We ran LDA+U on tetragonal CuSnO₂ (space group P4mm, tetragonal) and found that its density of states within about 0.2 eV of the Fermi level is 0.420 states/eV per atom and its mean Fermi velocity is 3.331 10⁵ m/s.
When D03 Fe₃Ga is calculated with DFT (LDA), the magnetic moment is 1.53 μB/atom.
We ran PET-OMat-S (machine-learned potential) on rhombohedral ZnRuP₂ (space group R3m, rhombohedral) and found that its formation energy is -0.07 eV/atom.
We ran Stillinger-Weber (force field) on Hg4CdTe5 (space group Imm2) and found that its lowest optical phonon at the zone centre (negative if imaginary) is 33.14 cm⁻¹.